Compound & Case & Functional & Remark & Result \\
\hline
amorphous SiO2 with 4.1 Si-CH3 per nm² & C atom (in CH3; bonded to 3 H, and to Si of the surface) of reacted AlMe3 (split into C2H6Al (on O) and CH3 (on Si)), coverage 0.69 per nm² & HSE06 ΔSCF on r2SCAN+rVV10 geometries & not checked against measurements; one small patch, and a learned potential made the glass; other products may be lower & core-level C 1s binding-energy shift (relative to C bonded to 3 H and Al in gaseous AlMe3) -0.16 eV \\
0.25 ML O(fcc)/Ir(111)-(2×2) & C atom (bonded to 3 H and Si; one of 3 alike) of intact adsorbed SiMe3Cl, θ = 0.98 nm⁻² & RPBE ΔSCF on r2SCAN+rVV10 geometries & not checked against measurements; at best metastable, as a reacted form is lower; the hole is probably overscreened in this small cell & core-level C 1s binding-energy shift (relative to C bonded to 3 H and Si in gaseous SiMe3Cl, after adding the adsorbate-free surface's work function) -0.44 eV \\
bare Ru(0001) & C atom (in C2H6N; bonded to 3 H and N; one of 2 alike) of reacted W(NtBu)2(NMe2)2 (split into C10H24N3W (on Ru) and C2H6N (on Ru)), coverage 0.63 per nm² & RPBE ΔSCF on r2SCAN+rVV10 geometries & not checked against measurements; other products may be lower & core-level C 1s binding-energy shift (relative to C bonded to 3 H and N in gaseous W(NtBu)2(NMe2)2, after adding the adsorbate-free surface's work function) -0.92 eV \\
pristine W(110) & C atom (bonded to 3 H and O) of intact adsorbed MeOH, θ = 0.88 nm⁻² & RPBE ΔSCF on r2SCAN+rVV10 geometries & not checked against measurements & core-level C 1s binding-energy shift (relative to C bonded to 3 H and O in gaseous MeOH, after adding the adsorbate-free surface's work function) -1.24 eV \\
clean (110)-oriented RuAl surface & C atom (bonded to O and 2 C, and to Ru of the surface; one of 2 alike) of intact adsorbed hexafluoroacetylacetone (enol), θ = 1.00 nm⁻² & RPBE ΔSCF on r2SCAN+rVV10 geometries & not checked against measurements & core-level C 1s binding-energy shift (relative to C bonded to O and 2 C in gaseous Hhfac, 1.31, 1.36 and 1.52 Å from its heavy neighbours, after adding the adsorbate-free surface's work function) -3.68 eV \\
bare alpha-Al2O3 (0001) & C atom (in C4H12NSi; bonded to 3 H and Si; C-Si 1.86 Å) of the adsorbed product of the step SiMe2(NMe2)2 → SiMe2(NMe2)* + NMe2*, θ = 0.73 nm⁻² & PBEsol ΔSCF on r2SCAN+rVV10 geometries & not checked against measurements; the product may have lower forms & core-level C 1s binding-energy shift (relative to C bonded to 3 H and Si in gaseous SiMe2(NMe2)2) -0.52 eV \\
(-111)-oriented monoclinic HfO2 after surface hydroxylation (2.3 × 10¹⁴ terminal and 2.3 × 10¹⁴ bridging OH groups/cm²) & C atom (bonded to H and 2 C, and to Hf of the surface) of intact adsorbed MgCp2, θ = 0.76 nm⁻² & r2SCAN ΔSCF on r2SCAN+rVV10 geometries & not checked against measurements; partly dissociated, with a bond stretched by over 18% & core-level C 1s binding-energy shift (relative to C bonded to H, 2 C and Mg in gaseous MgCp2) -1.51 eV; initial-state part of the C 1s shift (relative to C bonded to H, 2 C and Mg in gaseous MgCp2) -0.17 eV; final-state (screening) part of the C 1s shift (relative to C bonded to H, 2 C and Mg in gaseous MgCp2) -1.34 eV \\
bare MgO(100) & C atom (bonded to 3 H and C) of intact adsorbed acetic acid, coverage 0.71 per nm² & PBEsol ΔSCF on r2SCAN+rVV10 geometries & not checked against measurements; at best metastable, as a reacted form is lower & core-level C 1s binding-energy shift (relative to C bonded to 3 H and C in gaseous AcOH) -0.74 eV \\
(0001) surface of β-Si3N4 with NH2 and NH coverages of 6.0 and 6.0 nm⁻² & C atom (in C7H14HfN3; bonded to H, 2 C and Hf; one of 5 alike) of the adsorbed product of the step N-Hf(C5H5)(NMe2)2* + N2H4 → N-Hf(C5H5)(NMe2)(NHNH2)* + HNMe2 (earlier: HfCp(NMe2)3 binds at N-H and loses NMe2 as HNMe2), θ = 0.67 nm⁻² & r2SCAN ΔSCF on r2SCAN+rVV10 geometries & not checked against measurements; the product may have lower forms & core-level C 1s binding-energy shift (relative to C bonded to H, 2 C and Hf in gaseous HfCp(NMe2)3) -0.87 eV; initial-state part of the C 1s shift (relative to C bonded to H, 2 C and Hf in gaseous HfCp(NMe2)3) -0.14 eV; final-state (screening) part of the C 1s shift (relative to C bonded to H, 2 C and Hf in gaseous HfCp(NMe2)3) -0.73 eV \\
clean (100)-oriented TiN surface & C atom (bonded to 3 H and C) of intact adsorbed BuSH, θ = 0.86 nm⁻² & r2SCAN ΔSCF on r2SCAN+rVV10 geometries & not checked against measurements; the hole is probably overscreened in this small cell & core-level C 1s binding-energy shift (relative to C bonded to 3 H and C in gaseous BuSH, after adding the adsorbate-free surface's work function) -1.64 eV; final-state (screening) part of the C 1s shift (relative to C bonded to 3 H and C in gaseous BuSH, after adding the adsorbate-free surface's work function) -1.98 eV \\
4H-silicon carbide & C–H complex (C(Si)–H(i)), 4H polytype, charge -1, on the Si site with 4 C at 1.88 to 1.89 Å, atom: C with 3 Si at 1.78 Å, 1.6 Å from the defect & PBEsol ΔSCF on r2SCAN geometries & such values missed their lab check & core-level C 1s binding-energy shift (relative to the same site in the perfect crystal) -2.04 eV; core-level C 1s binding-energy shift (relative to the mean over C's sites in the perfect crystal) -2.06 eV \\
pristine Al(111) & C atom (in C2H5Zn; bonded to 2 H, C and Zn) of reacted ZnEt2 (split into C2H5Zn (on Al) and C2H5 (on Al)), θ = 0.91 nm⁻² & r2SCAN ΔSCF on r2SCAN+rVV10 geometries & not checked against measurements; other products may be lower & core-level C 1s binding-energy shift (relative to C bonded to 2 H, C and Zn in gaseous ZnEt2, after adding the adsorbate-free surface's work function) -2.06 eV; initial-state part of the C 1s shift (relative to C bonded to 2 H, C and Zn in gaseous ZnEt2, after adding the adsorbate-free surface's work function) 0.19 eV; final-state (screening) part of the C 1s shift (relative to C bonded to 2 H, C and Zn in gaseous ZnEt2, after adding the adsorbate-free surface's work function) -2.25 eV \\